Calculations on Zr2AlIn in Pmmm with HISS yield a N(E) within ~0.2 eV of EF of 0.464 states/eV per atom, a Fermi velocity averaged over the Fermi surface of 5.780 10⁵ m/s, a Voigt–Reuss–Hill shear modulus of 65.41 GPa, an aggregate Young's modulus Y (VRH) of 163.7 GPa, a Poisson's ratio (Voigt–Reuss–Hill average) of 0.252 and a polycrystalline longitudinal sound velocity of 5.474 km s⁻¹.
Calculations on Mo2RhCo in Pmmm ([001] axis strained uniaxially by +3.6%) with r2SCAN+SOC yield a N(E) within ~0.2 eV of EF of 0.599 states/eV per atom and a Fermi velocity averaged over the Fermi surface of 4.625 10⁵ m/s.
With HSE06, we obtain for TiS in P-62m a N(E) within ~0.2 eV of EF of 0.326 states/eV per atom.
With r2SCAN, we obtain for RhCu2Al3 in P-3m1 a N(E) within ~0.2 eV of EF of 0.218 states/eV per atom, a polarization-averaged intraband plasma energy of 6.139 eV, an in-plane Drude plasma frequency of 6.557 eV, an unscreened plasma frequency along c of 5.201 eV, a directionally averaged resistivity–mean free path product of 12.31 10⁻¹⁶ Ω m² and an ab-plane ρ × λ of 10.87 10⁻¹⁶ Ω m².
With vdW-DF-cx, we obtain for MgMnNi4Au2N2 in I4/mmm (remark: not the ground state) a N(E) within ~0.2 eV of EF of 0.573 states/eV per atom, a spin polarisation in the vicinity of the Fermi level of -5.08 % and a largest on-site spin moment of 3.124 μ_B.
Calculations on VPtGe in P21/m (+1.5% biaxial strain in the (100) plane) with rVV10 yield a N(E) within ~0.2 eV of EF of 0.580 states/eV per atom.
With HSE06, we obtain for Hf2Ta2C3N in Pmmm a N(E) within ~0.2 eV of EF of 0.184 states/eV per atom.
Calculations on TaAu in P4/nmm ([100] axis strained uniaxially by +2.4%) with HSE06 yield a N(E) within ~0.2 eV of EF of 0.610 states/eV per atom, a Fermi velocity averaged over the Fermi surface of 5.346 10⁵ m/s, an E_strained − E_unstrained of 4.209 meV/atom and an axial stress under uniaxial loading (tensile positive) of 1.376 GPa.